Calculated properties

When amorphous silicon aluminum magnesium oxide (Si<sub>0.49</sub>Al<sub>0.39</sub>Mg<sub>0.12</sub>O<sub>1.685</sub>) is calculated with r2SCAN (remark: a learned potential made the glass), the formation energy is -2.978 eV/atom. When amorphous zirconium tantalum titanium oxide (Zr<sub>0.38</sub>Ta<sub>0.37</sub>Ti<sub>0.25</sub>O<sub>2.185</sub>) is calculated with r2SCAN (remark: a learned potential made the glass), the static dielectric constant is 22.651. We ran r2SCAN+rVV10 on amorphous aluminum silicon potassium oxide (Al<sub>0.51</sub>Si<sub>0.39</sub>K<sub>0.1</sub>O<sub>1.595</sub>) (remark: a learned potential made the glass; this method failed its lab check; its conductivities tend to be low) and found that its Allen-Feldman thermal conductivity (100 K) is 0.431 W/(m K), its Allen-Feldman thermal conductivity (150 K) is 0.615 W/(m K), its Allen-Feldman thermal conductivity (200 K) is 0.747 W/(m K), its Allen-Feldman thermal conductivity (250 K) is 0.842 W/(m K), its Allen-Feldman thermal conductivity (400 K) is 1.01 W/(m K) and its Allen-Feldman thermal conductivity (500 K) is 1.06 W/(m K). When amorphous Se-As (48 at.% As, balance Se) is calculated with r2SCAN with HSE06's shift (remark: a learned potential made the glass), the refractive index at 1550 nm is 3.003. When amorphous N43Si31H26 at 2.112 g/cm³ is calculated with r2SCAN+rVV10 (remark: a learned potential made the glass; this method failed its lab check; its conductivities tend to be low), the Allen-Feldman thermal conductivity (600 K) is 1.01 W/(m K). We ran r2SCAN+rVV10 on amorphous SiB<sub>2.704</sub> (2.419 g/cm3) (remark: a learned potential made the glass) and found that its Young's modulus is 225.443 GPa, its mean coordination is 5.367, its mean bond length is 1.918 Å, its formation energy is 0.263 eV/atom and its pressure is -3.047 GPa. When amorphous Al40Si30Y30 oxynitride with 12% N is calculated with r2SCAN+rVV10 (remark: a learned potential made the glass), the harmonic heat capacity (100 K) is 0.215 J/(g K), the harmonic heat capacity (150 K) is 0.343 J/(g K), the harmonic heat capacity (200 K) is 0.449 J/(g K), the harmonic heat capacity (250 K) is 0.535 J/(g K), the harmonic heat capacity (300 K) is 0.603 J/(g K) and the harmonic heat capacity (400 K) is 0.699 J/(g K). When amorphous Si89Al11 oxide is calculated with r2SCAN with HSE06's shift (remark: a learned potential made the glass), the theoretical Tauc gap is 7.444 eV and the refractive index at 633 nm is 1.477. We ran r2SCAN+rVV10 on amorphous Ta63Si24Ti13 oxide (remark: a learned potential made the glass; this method failed its lab check; its conductivities tend to be low) and found that its Allen-Feldman thermal conductivity (100 K) is 0.340 W/(m K), its Allen-Feldman thermal conductivity (150 K) is 0.454 W/(m K), its Allen-Feldman thermal conductivity (200 K) is 0.537 W/(m K), its Allen-Feldman thermal conductivity (250 K) is 0.601 W/(m K), its Allen-Feldman thermal conductivity (400 K) is 0.718 W/(m K) and its Allen-Feldman thermal conductivity (500 K) is 0.760 W/(m K). We ran r2SCAN+rVV10 on amorphous Se-Ge-Te (24 at.% Ge and 14 at.% Te, balance Se) (remark: a learned potential made the glass) and found that its electronic dielectric constant is 6.96 and its static dielectric constant is 10.0. We ran HSE06 on Ga replacing Si in amorphous HfSiO<sub>4</sub> (remark: this method failed its lab check; a learned potential made the glass; the carrier often lies away from the defect) and found that its standard deviation over sites of the transition level above valence band (-1/-2) is 0.48 eV and its standard deviation over sites of the transition level above valence band (-2/-3) is 0.51 eV. We ran HSE06 on Zn on Al's site in amorphous Al2SiO5 (remark: this method missed its lab check; a learned potential made the glass; HSE06 spreads holes too much in silica; only 2 of 6 sites gave a value) and found that its standard deviation over sites of the vertical level above valence band (charge -1 to 0) is 0.11 eV.